Calculated properties

crystal  symmetry  functional  result
MnFe2F8  I-42m  HSE  calculated bandgap 3.5 eV
KAc2(IO6)(O2)  P2/m  r²SCAN  me*[010] 0.49 mₑ; me* (11° from [101]) 0.77 mₑ; me* (18° from [10−1]) 1.9 mₑ
KNaMg2Si4O10F2  No. 12  r²SCAN  average net Bader charge per K atom 0.91 e; average net Bader charge per Na atom 0.87 e; average net Bader charge per Mg atom 1.77 e; average net Bader charge per Si atom 3.33 e; average net Bader charge per O atom -1.69 e; average net Bader charge per F atom -0.91 e
LiAgHfCl6  No. 163  r²SCAN  density of states effective mass for electrons 2.1 mₑ; NC (300 K) 7.4e+19 per cm³; energy separation between the two lowest conduction bands 0.19 eV; effective mass of a hole (m*h) 1.9 mₑ; hole DOS mass mdh 4.5 mₑ; hole effective density of states (Nv) at 300 K 2.4e+20 per cm³